Computed values

In₂Al₂PAs₃ (space group P3m1), (101̄0) plane strained biaxially by -2.4% | HSE06 (remark: without LO-TO splitting) | highest zone-center phonon frequency: 450 cm-1
NaBaAs (space group F4̄3m) | r2SCAN | mean electron effective mass: 0.23 m_e
BaTa₂As₂O₁₁ (space group R3̄m), (112̄0) plane strained biaxially by -2.4% | PBEsol | lowest optical phonon at the zone centre (negative if imaginary): -92.79 cm⁻¹ | mean electronic relative permittivity: 4.012 | long-wavelength refractive index (mean over directions): 2.003
2H-WTe₂ | rVV10 | volume: 26.6 Å³/atom